Calculated properties

V_Ga near the SiO2/Al0.25Ga0.75N interface on the polar faces of Al0.25Ga0.75N, 3.2 Å into the Al0.25Ga0.75N from interface 1, the metal face, (0001), of Al0.25Ga0.75N against SiO2, at a site bonded to 4 N
functional: DFT-HSE06
remark: one site in one model; this method missed its lab check
transition level above valence band of amorphous SiO2 (-1/-2): 2.96 eV
transition level below conduction band of amorphous SiO2 (-1/-2): 4.51 eV

interstitial C atom close to the interface between SiO2 and 4H-SiC(11-20), 0.7 Å into the 4H-SiC from interface 2, bonded to 1 C + 3 Si at charge +2, bonded to 1 C + 3 Si at charge -2
functional: DFT-HSE06
remark: one site in one model; a metastable level; includes a wider rearrangement of the stack; the defect moves or rebonds away from this site; not converged with the cell's size; this method missed its lab check
transition level above valence band of amorphous SiO2 (-1/-2): 4.17 eV
transition level below conduction band of amorphous SiO2 (-1/-2): 3.30 eV